Simulation summary

* sinoite (Si₂ON₂), Au_Si: DD-RSH-CAM (remark: the carriers may be the host's own; a charge may not be stable; a further charge may be stable) highest stable charge state 3 e